{"formula": "Ag₃Pr₂CsTe₅", "sg": "Cmcm, No. 63", "xc": "r2SCAN+rVV10", "formation enthalpy [eV atom⁻¹]": -1.07}
{"formula": "Ti₄As₃", "sg": "I4̄3d, No. 220", "xc": "r²SCAN", "K0 [GPa]": 141}
{"formula": "CuTa", "sg": "P4/nmm, No. 129", "xc": "r²SCAN", "total magnetic moment per atom [Bohr magnetons per atom]": 0.00}
{"formula": "PdSe", "sg": "P4₂/m, No. 84", "experimental value": "density 7.8 g/cm³", "xc": "r²SCAN", "mass per unit volume [g/cm^3]": 7.68, "energy relative to competing phases [meV/atom]": -23, "cohesive energy Ec [eV atom⁻¹]": 3.70, "DOS at the Fermi level [per eV per atom]": 0.05}